{"compound": "amorphous SiO2 with 4.1 OH per 100 Å² of surface", "system": "reaction O-[C3H9Si]* + Ru(acac)2(CO)2 → O-Ru(acac)(CO)2* + [C3H9Si]acac (Ru(acac)2(CO)2 = bis(acetylacetonato)dicarbonylruthenium) at a full inhibitor layer of (dimethylamino)trimethylsilane (bound by SiMe3(NMe2) + H* → SiC3H9* + C2H7N; 2.8 per nm²), cell footprint 1.45 nm², gas pressure set to 10 Pa", "method": "transition-state theory on HSE06-D3(BJ)//r²SCAN+rVV10", "remark": "not checked against measurements; from a constrained structure, not a true saddle; one patch of a glass that a learned potential made; the final products' energy is unknown; the slab has a lower form; with estimated vibrations", "log10 of the net rate per site in s⁻¹, ignoring competing reactions (150 °C)": -42.9, "log10 of the net rate per site in s⁻¹, ignoring competing reactions (250 °C)": -35.5, "log10 of the net rate per site in s⁻¹, ignoring competing reactions (350 °C)": -30.4}
{"compound": "dipolar dissociation (DD) channel e⁻ + SiH(NSi2H6) → H⁻ + [Si(NSi2H6)]⁺ + e⁻ (gas phase)", "method": "B2GP-PLYP-D3(BJ)//ωB97X-D3(BJ)", "remark": "not checked against measurements", "thermochemical threshold energy at 0 K [eV]": 8.85}
{"compound": "As2Se3", "space_group": "C2/m", "system": "substitutional sodium impurity at the arsenic site, 4i lattice site, nearest-neighbour shell of 3 Se atoms, mean separation 2.47 Å", "method": "DD-RSH-CAM", "remark": "a further charge may be stable; this method missed its lab check", "highest stable charge [e]": 0.00, "lowest stable charge [e]": -2}
{"compound": "clean Mo(110) surface", "system": "C atom (bonded to H, 2 C and Zr; one of 5 alike) of intact adsorbed ZrCp(NMe2)3, adsorbate coverage of 0.89 per nm²", "method": "r²SCAN ΔSCF on r²SCAN+rVV10 geometries", "remark": "its lab check passed, but had no case like this; the hole is probably overscreened in this small cell; a charge-transfer final state, so the main line may lie higher", "core-level C 1s binding energy (from the Fermi level, calibrated to one measured line) [eV]": 285.21}
{"compound": "gaseous Ir(CO)(N2)⁻", "system": "singlet, anion of: carbonyl(dinitrogen)iridium", "method": "ωB97X-D3(BJ)", "zero-point energy [eV]": 0.434, "lowest harmonic wavenumber [cm-1]": 68, "highest harmonic wavenumber [cm-1]": 2230}
{"compound": "single Ru adatom on Cu(111) with 0.25 ML Ge substituted into the top layer", "method": "transition-state theory on r²SCAN+rVV10", "remark": "not checked against measurements; functionals disagree on its spin; the added element's arrangement is assumed", "rate per path of hopping in the easiest direction (25 °C) [s⁻¹]": 3e+07, "rate per path of hopping in the easiest direction (100 °C) [s⁻¹]": 3e+08, "rate per path of hopping in the easiest direction (250 °C) [s⁻¹]": 4.1e+09, "rate per path of hopping in the easiest direction (400 °C) [s⁻¹]": 1.8e+10}
{"compound": "gas-phase reaction SiCl(CH3)3 + Si(O)(OSiH3)3 → SiCl(CH2)(CH3)2 + Si(OH)(OSiH3)3", "system": "second reactant: a molecular model of a non-bridging oxygen, which is an Si-O radical; surface modeled: silica", "method": "ωB97X-D3(BJ)", "reaction entropy at 298 K and 1 bar [J/(mol K)]": 8.4, "zero-point contribution to the reaction enthalpy [kJ/mol]": -4.7}
{"compound": "tetragonal ZrO2:Ge (P42/nmc, Ge at 6.25% of cations)", "system": "lattice-matched to the polar phase's (001) plane under -1% biaxial strain, own minimum-energy orientation, cation disorder from a single Zr30Ge2O64 SQS", "method": "r²SCAN+rVV10", "effective coordination number of Ge": 4.0, "mean bond length of Ge [Å]": 1.795, "effective coordination number of Zr": 6.5, "mean bond length of Zr [Å]": 2.137, "effective coordination number of O": 3.0, "mean bond length of O [Å]": 2.098}